Computed values

| Crystal | System | Method | Remark | Result |
|---|---|---|---|---|
| gas-phase abstraction Ni(tmeda)Cl2 + CH3 → Ni(tmeda)Cl + CH3Cl | tmeda: tetramethylethylenediamine | transition-state theory with Eckart tunneling on r2SCAN-D4//ωB97X-D3(BJ) | not checked against measurements; spin-contaminated; a far lower saddle may exist | log₁₀ of the second-order rate constant (cm³ molecule⁻¹ s⁻¹) in the infinite-pressure limit at 100 °C -22.2; log₁₀ of the second-order rate constant (cm³ molecule⁻¹ s⁻¹) in the infinite-pressure limit at 200 °C -20.5; log₁₀ of the second-order rate constant (cm³ molecule⁻¹ s⁻¹) in the infinite-pressure limit at 300 °C -19.3; log₁₀ of the second-order rate constant (cm³ molecule⁻¹ s⁻¹) in the infinite-pressure limit at 400 °C -18.4 |
| gas-phase abstraction reaction of SiH2I2 with CH3 to give SiHI2 and CH4 | - | transition-state theory with Eckart tunneling on PBE0-D3(BJ)//ωB97X-D3(BJ) | - | log₁₀ of the second-order rate constant (cm³ molecule⁻¹ s⁻¹) in the infinite-pressure limit at 100 °C -12.6; log₁₀ of the second-order rate constant (cm³ molecule⁻¹ s⁻¹) in the infinite-pressure limit at 200 °C -12.5; log₁₀ of the second-order rate constant (cm³ molecule⁻¹ s⁻¹) in the infinite-pressure limit at 300 °C -12.5; log₁₀ of the second-order rate constant (cm³ molecule⁻¹ s⁻¹) in the infinite-pressure limit at 400 °C -12.4 |
| the gas-phase ligand exchange Ni(acac)2 + AlH3 → NiH(acac) + AlH2(acac) | acac: acetylacetonate | transition-state theory with Eckart tunneling on r2SCAN-D4//ωB97X-D3(BJ) | not checked against measurements; in ωB97M-V at 300 °C it's limited by collisions, so only an upper bound; a ground state's spin is unsure; overstated, as the saddle lies below the reactants | log₁₀ of the second-order rate constant (cm³ molecule⁻¹ s⁻¹) in the infinite-pressure limit at 100 °C -9.4; log₁₀ of the second-order rate constant (cm³ molecule⁻¹ s⁻¹) in the infinite-pressure limit at 200 °C -9.3; log₁₀ of the second-order rate constant (cm³ molecule⁻¹ s⁻¹) in the infinite-pressure limit at 300 °C -9.3; log₁₀ of the second-order rate constant (cm³ molecule⁻¹ s⁻¹) in the infinite-pressure limit at 400 °C -9.2 |
| the gas-phase oxidative addition MoCl4 + SiH4 → MoH(SiH3)Cl4 | - | transition-state theory with Eckart tunneling on CCSD(T)//ωB97X-D3(BJ) | the same calculation in ωB97M-V missed its lab check on rates; part of the path wasn't followed, so the barrier may be higher; needs a change of spin, so may be far slower; may be far slower at low pressure; a path in another spin may be far faster; its basis overbinds saddles with such heavy atoms, so the barrier is probably too low | log10(k∞/cm³ molecule⁻¹ s⁻¹) at 100 °C on the singlet surface -30.3; log10(k∞/cm³ molecule⁻¹ s⁻¹) at 200 °C on the singlet surface -26.8; log10(k∞/cm³ molecule⁻¹ s⁻¹) at 300 °C on the singlet surface -24.4; log10(k∞/cm³ molecule⁻¹ s⁻¹) at 400 °C on the singlet surface -22.7 |
| RhH(CO)3 + H2O → RhH2(OH)(CO)3 (gas phase, oxidative addition) | - | transition-state theory with Eckart tunneling on CCSD(T)//ωB97X-D3(BJ) | the same calculation in ωB97M-V missed its lab check on rates; may be far slower at low pressure; its basis overbinds saddles with such heavy atoms, so the barrier is probably too low | log₁₀ of the second-order rate constant (cm³ molecule⁻¹ s⁻¹) in the infinite-pressure limit at 100 °C -34.6; log₁₀ of the second-order rate constant (cm³ molecule⁻¹ s⁻¹) in the infinite-pressure limit at 200 °C -30.1; log₁₀ of the second-order rate constant (cm³ molecule⁻¹ s⁻¹) in the infinite-pressure limit at 300 °C -27.1; log₁₀ of the second-order rate constant (cm³ molecule⁻¹ s⁻¹) in the infinite-pressure limit at 400 °C -25.0 |
| addition reaction OsO4 + H2O → OsO3(OH)2 in the gas phase | - | transition-state theory with Eckart tunneling on r2SCAN-D4//ωB97X-D3(BJ) | not checked against measurements; may be far slower at low pressure | log₁₀ of the second-order rate constant (cm³ molecule⁻¹ s⁻¹) in the infinite-pressure limit at 100 °C -26.2; log₁₀ of the second-order rate constant (cm³ molecule⁻¹ s⁻¹) in the infinite-pressure limit at 200 °C -23.4; log₁₀ of the second-order rate constant (cm³ molecule⁻¹ s⁻¹) in the infinite-pressure limit at 300 °C -21.5; log₁₀ of the second-order rate constant (cm³ molecule⁻¹ s⁻¹) in the infinite-pressure limit at 400 °C -20.1 |
| the gas-phase reaction CH3CH2OH + Si(OCH3)(OSiH3)3 → Si(OH)(OSiH3)3 + CH3CH2OCH3 | second reactant: a molecular model of a methoxy group; surface modeled: silica | transition-state theory with Eckart tunneling on ωB97M-V//ωB97X-D3(BJ) | not checked against measurements | log₁₀ of the second-order rate constant (cm³ molecule⁻¹ s⁻¹) in the infinite-pressure limit at 100 °C -53.5; log₁₀ of the second-order rate constant (cm³ molecule⁻¹ s⁻¹) in the infinite-pressure limit at 200 °C -45.5; log₁₀ of the second-order rate constant (cm³ molecule⁻¹ s⁻¹) in the infinite-pressure limit at 300 °C -40.2; log₁₀ of the second-order rate constant (cm³ molecule⁻¹ s⁻¹) in the infinite-pressure limit at 400 °C -36.5 |
| gas-phase silylation reaction ZrCl4 + SiHCl3 → Zr(SiCl3)Cl3 + HCl | - | transition-state theory with Eckart tunneling on ωB97M-V//ωB97X-D3(BJ) | not checked against measurements | log₁₀ of the second-order rate constant (cm³ molecule⁻¹ s⁻¹) in the infinite-pressure limit at 100 °C -42.1; log₁₀ of the second-order rate constant (cm³ molecule⁻¹ s⁻¹) in the infinite-pressure limit at 200 °C -36.2; log₁₀ of the second-order rate constant (cm³ molecule⁻¹ s⁻¹) in the infinite-pressure limit at 300 °C -32.4; log₁₀ of the second-order rate constant (cm³ molecule⁻¹ s⁻¹) in the infinite-pressure limit at 400 °C -29.7 |
| gas-phase reaction Ru(C2H5)Cp(CO) + Si(OH)(OSiH3)3 → RuH(OSi(OSiH3)3)(C2H5)Cp(CO) | second reactant: a molecular model of a lone silanol; surface modeled: silica | transition-state theory with Eckart tunneling on PW6B95-D3(BJ)//ωB97X-D3(BJ) | not checked against measurements | log₁₀ of the second-order rate constant (cm³ molecule⁻¹ s⁻¹) in the infinite-pressure limit at 100 °C -26.7; log₁₀ of the second-order rate constant (cm³ molecule⁻¹ s⁻¹) in the infinite-pressure limit at 200 °C -24.8; log₁₀ of the second-order rate constant (cm³ molecule⁻¹ s⁻¹) in the infinite-pressure limit at 300 °C -23.6; log₁₀ of the second-order rate constant (cm³ molecule⁻¹ s⁻¹) in the infinite-pressure limit at 400 °C -22.6 |
| the gas-phase protolysis WF6 + (CH3)2NNH2 → W(CH3N(CH3)NH)F5 + HF | - | transition-state theory with Eckart tunneling on ωB97M-V//ωB97X-D3(BJ) | this method missed its lab check on rates | log₁₀ of the second-order rate constant (cm³ molecule⁻¹ s⁻¹) in the infinite-pressure limit at 100 °C -24.9; log₁₀ of the second-order rate constant (cm³ molecule⁻¹ s⁻¹) in the infinite-pressure limit at 200 °C -22.9; log₁₀ of the second-order rate constant (cm³ molecule⁻¹ s⁻¹) in the infinite-pressure limit at 300 °C -21.6; log₁₀ of the second-order rate constant (cm³ molecule⁻¹ s⁻¹) in the infinite-pressure limit at 400 °C -20.6 |
| protonolysis reaction SiH3N(CH3)2(g) + N2H4(g) → SiH3NHNH2(g) + HN(CH3)2(g) | - | transition-state theory with Eckart tunneling on CCSD(T)//ωB97X-D3(BJ) | the same calculation in ωB97M-V missed its lab check on rates | log₁₀ of the second-order rate constant (cm³ molecule⁻¹ s⁻¹) in the infinite-pressure limit at 100 °C -28.3; log₁₀ of the second-order rate constant (cm³ molecule⁻¹ s⁻¹) in the infinite-pressure limit at 200 °C -25.6; log₁₀ of the second-order rate constant (cm³ molecule⁻¹ s⁻¹) in the infinite-pressure limit at 300 °C -23.7; log₁₀ of the second-order rate constant (cm³ molecule⁻¹ s⁻¹) in the infinite-pressure limit at 400 °C -22.4 |
| gas-phase reaction Ru(dmbd)(CO)2 + cyclo[NHSiH2NHSiH2] → RuH(cyclo[NSiH2NHSiH2])(dmbd)(CO)2 | second reactant: a molecular model of a silazane ring of two Si; surface modeled: silicon nitride; dmbd: 2,3-dimethylbutadiene | transition-state theory with Eckart tunneling on PBE0-D3(BJ)//ωB97X-D3(BJ) | not checked against measurements; the pair has a much lower bound form, so the molecule may stay on the site instead; a structure keeps a stray imaginary mode; part of the path wasn't followed, so the barrier may be higher | log₁₀ of the second-order rate constant (cm³ molecule⁻¹ s⁻¹) in the infinite-pressure limit at 100 °C -23.9; log₁₀ of the second-order rate constant (cm³ molecule⁻¹ s⁻¹) in the infinite-pressure limit at 200 °C -22.2; log₁₀ of the second-order rate constant (cm³ molecule⁻¹ s⁻¹) in the infinite-pressure limit at 300 °C -21.0; log₁₀ of the second-order rate constant (cm³ molecule⁻¹ s⁻¹) in the infinite-pressure limit at 400 °C -20.2 |
| the gas-phase reaction Al(CH3)3 + cyclo[NHSiH2NHSiH2] → Al(cyclo[NSiH2NHSiH2])(CH3)2 + CH4 | second reactant: a molecular model of a silazane ring of two Si; surface modeled: silicon nitride | transition-state theory with Eckart tunneling on ωB97M-V//ωB97X-D3(BJ) | not checked against measurements; a structure keeps a stray imaginary mode | log₁₀ of the second-order rate constant (cm³ molecule⁻¹ s⁻¹) in the infinite-pressure limit at 100 °C -16.1; log₁₀ of the second-order rate constant (cm³ molecule⁻¹ s⁻¹) in the infinite-pressure limit at 200 °C -15.8; log₁₀ of the second-order rate constant (cm³ molecule⁻¹ s⁻¹) in the infinite-pressure limit at 300 °C -15.6; log₁₀ of the second-order rate constant (cm³ molecule⁻¹ s⁻¹) in the infinite-pressure limit at 400 °C -15.5 |
| the gas-phase reaction Ti(N(CH3)2)4 + cyclo[CH2SiH2CH2SiH2] → Ti(CH2SiH2CH2SiH2N(CH3)2)(N(CH3)2)3 | second reactant: a molecular model of a carbosilane ring of two Si; surface modeled: a low-k organosilicate | transition-state theory with Eckart tunneling on PW6B95-D3(BJ)//ωB97X-D3(BJ) | not checked against measurements; another of the model's groups binds in the highest saddle, which may lie too low | log₁₀ of the second-order rate constant (cm³ molecule⁻¹ s⁻¹) in the infinite-pressure limit at 100 °C -24.9; log₁₀ of the second-order rate constant (cm³ molecule⁻¹ s⁻¹) in the infinite-pressure limit at 200 °C -23.3; log₁₀ of the second-order rate constant (cm³ molecule⁻¹ s⁻¹) in the infinite-pressure limit at 300 °C -22.1; log₁₀ of the second-order rate constant (cm³ molecule⁻¹ s⁻¹) in the infinite-pressure limit at 400 °C -21.3 |
| bimolecular gas-phase exchange MoF6 + Zn(C2H5)2 → Mo(C2H5)F5 + Zn(C2H5)F | - | transition-state theory with Eckart tunneling on PBE0-D3(BJ)//ωB97X-D3(BJ) | not checked against measurements | log₁₀ of the second-order rate constant (cm³ molecule⁻¹ s⁻¹) in the infinite-pressure limit at 100 °C -20.5; log₁₀ of the second-order rate constant (cm³ molecule⁻¹ s⁻¹) in the infinite-pressure limit at 200 °C -19.4; log₁₀ of the second-order rate constant (cm³ molecule⁻¹ s⁻¹) in the infinite-pressure limit at 300 °C -18.7; log₁₀ of the second-order rate constant (cm³ molecule⁻¹ s⁻¹) in the infinite-pressure limit at 400 °C -18.1 |
| gas-phase protolysis Si(CH3)3(N(CH3)2) + HI → SiI(CH3)3 + HN(CH3)2 | - | transition-state theory with Eckart tunneling on PW6B95-D3(BJ)//ωB97X-D3(BJ) | the same calculation in ωB97M-V missed its lab check on rates; overstated, as the saddle lies below the reactants | log₁₀ of the second-order rate constant (cm³ molecule⁻¹ s⁻¹) in the infinite-pressure limit at 100 °C -16.1; log₁₀ of the second-order rate constant (cm³ molecule⁻¹ s⁻¹) in the infinite-pressure limit at 200 °C -15.8; log₁₀ of the second-order rate constant (cm³ molecule⁻¹ s⁻¹) in the infinite-pressure limit at 300 °C -15.6; log₁₀ of the second-order rate constant (cm³ molecule⁻¹ s⁻¹) in the infinite-pressure limit at 400 °C -15.4 |